Simulation summary

Y3HfN4 (Cmmm)
functional: r2SCAN, with independent particles
film's extinction coefficient k at 365 nm: 0.91
film's refractive index n at 365 nm: 2.64

Mg2ZnS3 (Cmc21)
functional: r2SCAN with the gap of HSE06, with independent particles
film's extinction coefficient k at 365 nm: 0.00
film's refractive index n at 365 nm: 2.27